Crystal, Symmetry, Method, Pt–O nearest-neighbor distance [Å], Pb–O nearest-neighbor distance [Å]
Pb2PtO6 (lead platinum oxide), "Pnnm, No. 58", r2SCAN, 1.98, 2.15